DFT results

Crystal; Symmetry; Case; Theory; Result
TaRu3Al2; P4/mmm; (110) surface, 8.7 Å film; DFT (r2SCAN); surface energy γ 2.63 J m⁻²
AgAl₅; P3̄m1, #164; (101̄0) surface, film thickness 9.9 Å; hybrid DFT (HSE06); computed band gap E_g 0.00 eV
CsLi₂BaBr₅; P4/mmm, #123; bromine-site sulfur (SBr) (6-fold site), 1/20 substitution; DFT (r2SCAN); ΔE_sub 3.08 eV
Pd₄AuZn₅; P4/mmm, #123; -; DFT (r2SCAN); density of states within about 0.4 eV of the Fermi energy 0.262 states/eV per atom